First-principles data

[r2SCAN+rVV10 with HSE06 band edges] C2/c Bi2Se3O10(100) on Cmc21 Y3GaO6(110) (remark: this method missed its lab check): CBO (Bi2Se3O10 relative to Y3GaO6) = -1.79 eV
[r2SCAN+rVV10 with HSE06 band edges] Fm-3m PbSe (100)/P42/mnm MgF2 (100) heterojunction (remark: this method missed its lab check): CBO (PbSe relative to MgF2) = -2.71 eV
[r2SCAN+rVV10 with HSE06 band edges] P63mc InN (0001)A/P3121 BiPO4 (0001) heterojunction (remark: this method missed its lab check): CBO (InN relative to BiPO4) = -2.99 eV
[r2SCAN+rVV10 with HSE06 band edges] Fm-3m PbSe (110)/R-3m CaCN2 (01-12) heterojunction (remark: this method missed its lab check): CBO (PbSe relative to CaCN2) = -3.43 eV
[r2SCAN+rVV10 with HSE06 band edges] I4/mmm Bi2O2Se (103)/C2/c Ba2ZnO3 (001) heterojunction (remark: this method missed its lab check): CBO (Bi2O2Se relative to Ba2ZnO3) = -2.33 eV
[r2SCAN+rVV10 with HSE06 band edges] Pnma LaYO3 (100)/Pnma PbBi2S4 (001) heterojunction (remark: this method missed its lab check): CBO (LaYO3 relative to PbBi2S4) = 3.49 eV
[r2SCAN+rVV10 with HSE06 band edges] R-3c AlF3 (01-12)/Fm-3m PbSe (100) heterojunction (remark: this method missed its lab check): CBO (AlF3 relative to PbSe) = 1.39 eV
[r2SCAN+rVV10 with HSE06 band edges] P42/nmc HfO2 (001)/Pbca PdSe2 (001) heterojunction: CBO (HfO2 relative to PdSe2) = 2.23 eV
[r2SCAN+rVV10 with HSE06 band edges] Fm-3m PbS(100) on Fm-3m PbSe(100): CBO (PbS relative to PbSe) = 0.12 eV
[r2SCAN+rVV10 with HSE06 band edges] Cmc21 Ag5SbS4 (010)/Fm-3m PbSe (111) heterojunction (remark: this method missed its lab check): CBO (Ag5SbS4 relative to PbSe) = -0.26 eV
[r2SCAN+rVV10 with HSE06 band edges] I4/mcm TlInSe2 (110)/Fm-3m K2S (111) heterojunction (remark: this method missed its lab check): CBO (TlInSe2 relative to K2S) = -1.72 eV
[r2SCAN+rVV10 with HSE06 band edges] F-43m CdS (110)/Fd-3m Bi2Sn2O7 (110) heterojunction (remark: this method missed its lab check): CBO (CdS relative to Bi2Sn2O7) = -0.31 eV
[r2SCAN+rVV10 with HSE06 band edges] Fm-3m SrO(100) on Cmc21 Bi2SiO5(110) (remark: this method missed its lab check): CBO (SrO relative to Bi2SiO5) = 1.47 eV
[r2SCAN+rVV10 with HSE06 band edges] Fm-3m PbS (100)/R3m BaTiO3 (11-20) heterojunction (remark: this method missed its lab check): CBO (PbS relative to BaTiO3) = -0.44 eV
[r2SCAN+rVV10 with HSE06 band edges] I4/mmm Bi2O2Se (101)/Pc Ag2ZnSiS4 (010) heterojunction: CBO (Bi2O2Se relative to Ag2ZnSiS4) = -1.81 eV
[r2SCAN+rVV10 with HSE06 band edges] F-43m BAs (110)/R-3m CuRhO2 (10-14) heterojunction (remark: this method missed its lab check): CBO (BAs relative to CuRhO2) = 0.20 eV